Simulation summary

| Formula | Space group | Case | Functional | Remark | Result |
|---|---|---|---|---|---|
| zirconium nitride | Fm-3m | solute Os atoms, rich limits set by the pure elements or spontaneous vacancies, ignoring other compounds | PBEsol on r²SCAN geometries | the same calculation in r2SCAN missed its lab check | equilibrium activation energy for diffusion by the N vacancy mechanism, relative to its most stable site (Zr-rich limit) 3.13 eV; equilibrium activation energy Q for diffusion via N vacancies in the N-rich limit, measured from its lowest-energy site 11.39 eV |
| gaseous Sc(NHMe)3 | - | name: tris(methylamido)scandium | ωB97M-V//ωB97X-D3(BJ) | not checked against measurements; the ion is at best metastable | adiabatic electron affinity EA_ad -0.01 eV; vertical detachment energy of the anion 0.33 eV |
| 4H-silicon carbide | - | F–Ge defect pair (FC–GeSi), 4H polytype, charge +3, on the C site with 4 Si at 1.88 to 1.90 Å and the Si site with 4 C at 1.89 to 1.90 Å, atom: F with 3 Si at 1.86 to 2.29 Å and 1 Ge at 2.36 Å, part of the defect | r2SCAN | - | ground-state q_Bader(F) -0.91 e |
| near-surface N migration away from the bulk at stepped Rh(211) | - | 1.4 N atoms/nm², from its most stable site up to 2.15 Å deep to that on the surface | r²SCAN+rVV10 + harmonic transition-state theory on rescaled rev-vdW-DF2 geometries and vibrations | the same calculation in rev-vdW-DF2 missed its lab check; the slab may have a lower magnetic state | lg(k/s⁻¹) at 200 °C 10.7; lg(k/s⁻¹) at 300 °C 11.1; lg(k/s⁻¹) at 400 °C 11.4 |
| parallel-aligned 2L GaS under interlayer sliding from AbbA-BccB to AbbA-CaaC stacking | - | under a vertical pressure of 8 GPa, sites lettered from the bottom, anions in capitals | LDA | not checked against measurements | shear domain-wall energy per unit length in the FK model 1.666 eV/nm; tensile domain wall energy γDW from the Frenkel-Kontorova model 2.702 eV/nm; width of a tensile domain wall in the Frenkel–Kontorova model 2.94 nm |
| the reaction Al(CH3)2Cl* → Al(CH3)2* + Cl* on Al/Co-terminated CoAl(110) precovered with 14.3 Al per nm² | - | 0.91 nm² cell | harmonic transition-state theory on optB88-vdW//rev-vdW-DF2 | the same calculation in rev-vdW-DF2 missed its lab check on clean surfaces' barriers; further bonds break past the saddle | common logarithm of the reaction probability per molecule striking the surface from the gas at 300 °C 0.0 |
| amorphous In-Ga-O with In:Ga = 2:1 | - | Ga atom (bonded to 4 O; to 5 O without the defect; 2.42 Å from the defect) at an O vacancy (charge +2; the missing O was bonded to 3 In and 1 Ga; nearest metals In at 2.3 Å, Ga at 2.4 Å, In at 2.5 Å, In at 3.2 Å and Ga at 3.5 Å) | r2SCAN | not checked against measurements; a learned potential made the glass; without the cell's charged background, about 0.2 eV higher per unit of positive charge; with the core hole its sign may differ | Ga 1s binding energy shift without final-state effects, relative to the Ga average in the defect-free film 0.45 eV; initial-state Ga 1s core-level shift (CLS) from the same atom's binding energy in the pristine structure 0.41 eV |
| gaseous CuCl(thf) | - | name: chloro(tetrahydrofuran)copper | binary-encounter-Bethe (BEB) theory on G0W0 levels//ωB97X-D3(BJ) | not checked against measurements | peak electron-impact total ionization cross section (TICS) 18.7 Å²; electron energy at the ionization cross section maximum 90 eV |
| (100)-oriented Si slab with a 2×1 reconstruction and every dimer atom singly terminated by Cl | - | one impact of a neutral 25 eV Ne atom, incident along the normal, on a line that passes 1.91 Å from Si 1.2 Å below the top and 0.14 Å from Si 2.5 Å below the top, slab at 0 K, depths below the host's highest atom, negative above it | r²SCAN molecular dynamics | one trajectory, not a mean | ΔPE at 351.2 fs 11.31 eV; ΔPE at 393.2 fs 11.69 eV |
| TaCl₅ on clean Ta(110) | - | coverage 0.81 per nm², intact | r²SCAN+rVV10 | at best metastable, as a reacted form is lower in r2SCAN+rVV10 | deformation energy of the surface 0.35 eV; ΔE_def of the adsorbate 2.86 eV; interaction energy between the deformed adsorbate and the deformed surface -8.93 eV; non-local van der Waals contribution to the adsorption energy -0.94 eV; change in vibrational zero-point energy (ZPE) due to adsorption 0.01 eV; harmonic wavenumber of the highest-frequency adsorbate mode 334 1/cm |
| gaseous SbO | - | name: antimony monoxide | binary-encounter-Bethe (BEB) theory on Hartree-Fock orbitals with an ωB97M-V threshold | not checked against measurements | Maxwellian electron-impact ionization rate coefficient at Te = 2 eV 3.3e-16 m³/s; Maxwellian electron-impact ionization rate coefficient at Te = 3 eV 2.1e-15 m³/s |
| (CH₃)₂NNH₂* dissociating to CH₃N(CH₂)NH₂* + H* on Ir(111) at 2.5 Me-amd/nm² | - | 1.61 nm² cell, Me-amd: N,N'-dimethylacetamidinate | r²SCAN+rVV10//rev-vdW-DF2 | the same calculation in rev-vdW-DF2 missed its lab check on clean surfaces' barriers; any barrier to entering the layer is left out | transition-state energy referenced to the vapor-phase reactant -0.59 eV |
| interstitial B at the coincidence interface of tetragonal MoSi2(110) with two sheets of graphene | - | one solute atom per 0.71 nm², matched at 4:13 surface cells, rotated by 13.9°, graphene strained by 2.1% and 1.8% | rev-vdW-DF2 | not checked against measurements; an idealized interface, with no sites tried inside the graphene | minimum segregation energy over all sites, referenced to an interstitial site in bulk MoSi₂ (negative = attractive) -1.48 eV |
| ClF3 adsorbed on a free monolayer of h-BN | - | coverage 0.74 per nm², intact | HSE06-D3//r²SCAN+rVV10 | not checked against measurements | adsorbate binding energy Eb (more negative = stronger binding) -0.23 eV |
| O vacancy decorated with 2 H atoms near the amorphous La₂O₃/amorphous SiO₂ interface | - | 1.8 Å into the amorphous La2O3 from interface 1 | HISS | one site in one model; the defect moves or rebonds away from this site; a lower structure may be missing; the passivant doesn't stay bonded at the defect; an unsure charge correction; its depth differs with its charge; not checked against measurements | Eb relative to 2 free H atoms (positive if bound), EF at the VBM of a-La₂O₃ 11.76 eV; E_bind(2 H) referenced to free atoms, positive for binding, at EF = midgap of a-La₂O₃ 6.41 eV |
| borosilicate glass with a 4:15 molar ratio of boron to silicon (model composition Si₃₀B₈O₇₂) | - | reaction B-O + HCl → B-Cl + H-O of one molecule with one B-O bond, at one 1.37 Å bond picked for a low transition state, with the attacked B bonded to 3 O, and the leaving O to 1 B and 1 Si at an angle of 130° to the bond | r²SCAN+rVV10 | the glass is a bond-switching model | theoretical Γ-point band gap of the cell before the molecule is introduced 6.21 eV; theoretical Γ-point electronic gap of the cell in the initial state (molecule in place, not yet reacted) 6.20 eV |